Simulation summary

BAlAsSb in Cm | GGA-PBEsol | mean distance from B to its 4 nearest neighbours 2.279 Å